Calculated properties

Formula  Case  Functional  Remark  Si-Si bond length (min) [angstrom]  Longest Si–Si bond length [angstrom]  r(Si_surf–N_ads) [angstrom]
clean Si(100)-p(2×2) with buckled dimers  surface Si atom (bonded to 3 Si, and to N of the adsorbate; 0.5 Å below the adsorbate-free surface's top heavy atom) beside intact adsorbed N2H4, coverage 0.85 per nm²  r2SCAN+rVV10  at best metastable, as a reacted form is lower  2.35  2.41  1.94